According to r²SCAN+rVV10, (1-ethyl-1,4-cyclohexadiene)(ethylbenzene)ruthenium adsorbed on non-crystalline SiO₂ with an areal fluorine density of 4.1 atoms nm⁻² (1.45 nm² cell) (remark: crowded by its periodic images; one patch of a glass that a learned potential made; the slab has a lower form) has a change in surface dipole moment per simulation cell upon adsorption (positive when its positive end faces outward) of -0.09 e Å, a zero-point energy correction to the adsorption energy of 0.02 eV and a harmonic ΔS of adsorption at 250 °C and 1 bar of -197 J/(mol K).
According to r²SCAN+rVV10, H2O adsorbed on a full inhibitor layer of pivalic acid (bound by tBuCOOH + OH* → C5H9O2* + H2O; 3.3 per nm²) on a-HfO₂ with an OH site density of 6.7 sites/nm² (1.19 nm² cell) (remark: includes a rearrangement of the surface; one patch of a glass that a learned potential made) has a change in surface dipole moment per simulation cell upon adsorption (positive when its positive end faces outward) of 0.00 e Å, a zero-point energy correction to the adsorption energy of 0.10 eV and a harmonic ΔS of adsorption at 250 °C and 1 bar of -157 J/(mol K).
According to r²SCAN+rVV10, H2 adsorbed on TiN(111), with a full layer of O in the places of the next N, and H on one O in three, carrying the product of O-H* + RuCpEt(CO)2 → O-RuEt(CO)2* + CpH (0.93 nm² cell) (remark: the precursor's own reaction is doubtful) has a change in surface dipole moment per simulation cell upon adsorption (positive when its positive end faces outward) of 0.00 e Å, a work function change upon adsorption of -0.01 eV, a zero-point energy correction to the adsorption energy of 0.06 eV and a harmonic ΔS of adsorption at 250 °C and 1 bar of -78 J/(mol K).
At the r²SCAN+rVV10 level, H2O adsorbed on a full inhibitor layer of methanesulfonic acid (bound by MeSO3H → CH3SO3* + ½ H2; 5.7 per nm²) on bare Ru(0001) (1.57 nm² cell) (remark: the reference surface relaxed to a lower form) shows a change in surface dipole moment per simulation cell upon adsorption (positive when its positive end faces outward) of 0.05 e Å, a work function change upon adsorption of -0.07 eV, a zero-point energy correction to the adsorption energy of 0.07 eV and a harmonic ΔS of adsorption at 250 °C and 1 bar of -120 J/(mol K).